We ran PBEsol on r2SCAN+rVV10 geometries on a free-standing (111) slab of polar orthorhombic (Pca21) Hf0.5Zr0.5O2 with 8 cation layers (polar axis: c, ordering: alternate Hf/Zr planes, surface substitution: O → 2 F, count on each face: 4 per 45 Å² cell) (remark: not checked against measurements; includes the effect of the field from its faces' net charge) and found that its excess energy per surface area (mean of both faces, relative to the crystal and free HF and H2O at 0 K) is -0.751 J/m² and its energy relative to the bulk monoclinic (P21/c) phase and free HF and H2O at 0 K is -77.7 meV per cation.

We ran one-shot HSE06 on r2SCAN+rVV10 orbitals and geometries on a slab model of the cubic HfO2 (100) surface (Fm-3m, free-standing, 6 cation layers) (H2O coverage of 1 per 25 Å² on each side) (remark: not checked against measurements; the film left that phase as it relaxed, and what it became depends on the search) and found that its excess energy per surface area (mean of both faces, relative to the crystal and free H2O at 0 K) is -0.158 J/m² and its energy relative to the bulk monoclinic (P21/c) phase and free H2O at 0 K is 196.5 meV per cation.

We ran r2SCAN+rVV10 on a free-standing (111) film of 5 cation layers cut from cubic (Fm-3m) ZrO2 (with 2 H2O taken up on each face per 45 Å² cell) (remark: not checked against measurements; the film left that phase as it relaxed, and what it became depends on the search) and found that its excess energy per surface area (mean of both faces, relative to the crystal and free H2O at 0 K) is 0.112 J/m² and its energy relative to the bulk monoclinic (P21/c) phase and free H2O at 0 K is 169.3 meV per cation.

When a freestanding GaN thin film with (0001) orientation and 6 cation layers derived from the wurtzite structure (P63mc) (adsorption of NH2⁻ at the positive polar face and H⁺ at the opposite face, each at an areal density of 1 per 35 Å², 2×2 cell) is calculated with r2SCAN+rVV10 (remark: not checked against measurements; unsure, as the film's gap is nearly or fully closed in r2SCAN+rVV10; without spin, though a triplet is lower in r2SCAN+rVV10; includes the effect of the field from its faces' net charge; it may have no barrier to the lower form; only metastable), the excess energy per surface area (mean of both faces, relative to the crystal and free NH3 at 0 K) is 2.359 J/m², the energy relative to the bulk wurtzite (P63mc) phase and free NH3 at 0 K is 431.1 meV per cation, the energy change from the bare film (per pair of charges put on the faces, taking up NH3, negative if favorable) is -5.031 eV and the energy above the lowest structure found for this film is 52 meV per cation.